DFT results

| Compound | Symmetry | Functional | Result |
|---|---|---|---|
| Pd9AuSb2 | P4/mmm | DFT (r2SCAN) | shear modulus 46.6 GPa; Young's modulus 128 GPa; Poisson ratio 0.37; density 12.1 g/cm³; hydrostatic bulk modulus 165 GPa; universal anisotropy index 0.77 |
| Cu8In3Sc | #160 | DFT (r2SCAN) | states at the Fermi level per eV per atom of its element (Sc 3d) 0.29; states at the Fermi level per eV per atom of its element (Cu 3d) 0.059; states at the Fermi level per eV per atom of its element (In 5s) 0.045; states at the Fermi level per eV per atom of its element (In 5p) 0.24 |
| C11H8FN3O | Pc | r²SCAN+rVV10 | energy of formation -0.15 eV/atom |
| YPd2Sn | P21/m | DFT (r2SCAN) | interband ε2 (0.5 eV) 45; interband ε2 (0.75 eV) 26; interband ε2 (1 eV) 29; interband ε2 (1.25 eV) 27; interband ε2 (1.5 eV) 19; interband ε2 (2 eV) 10 |
| LaPd2 | Cmcm | DFT (r2SCAN) | mean Bader basin volume (La) 21.0 Å³; mean Bader basin volume (Pd) 21.3 Å³ |
| C12H10Cl2N4Zn | #15 | r²SCAN+rVV10 shifted to the HSE06 gap | refractive index at long wavelengths 1.78; electronic permittivity 3.17; refractive index at 589 nm 1.83; birefringence at long wavelengths 0.160; birefringence at 589 nm 0.184; Abbe number 22 |
| Sr3PdBi3 | C2/m | r²SCAN+rVV10 | plasma frequency 2.14 eV; rms Fermi velocity 3.63 ×10⁵ m/s; resistivity times mean free path 42.1 ×10⁻¹⁶ Ω m²; lowest plasma frequency 1.50 eV; highest plasma frequency 2.52 eV; resistivity times mean free path along best axis 30.5 ×10⁻¹⁶ Ω m² |
| TiRu3Ga2 | P4/mmm | DFT (r2SCAN) | reflectance (450 nm) 52 %; reflectance (550 nm) 48 %; reflectance (633 nm) 42 %; reflectance (650 nm) 42 % |
| Ag2Ca2Mg3 | #12 | DFT (r2SCAN) | states at the Fermi level per eV per atom of its element (Ca 3d) 0.52; states at the Fermi level per eV per atom of its element (Ag 4d) 0.022 |
| Pd5Zn3 | #55 | DFT (r2SCAN) | states at the Fermi level 0.26 per eV per atom |
| CuSbSr | #109 | r²SCAN+rVV10 | reflectance (450 nm) 38 %; reflectance (550 nm) 44 %; reflectance (633 nm) 48 %; reflectance (650 nm) 49 % |
| LaPt5Ga2 | Immm | DFT (r2SCAN) | elastic constant (C11) 211 GPa; elastic constant (C12) 138 GPa; elastic constant (C13) 118 GPa; elastic constant (C22) 321 GPa; elastic constant (C23) 139 GPa; elastic constant (C33) 235 GPa |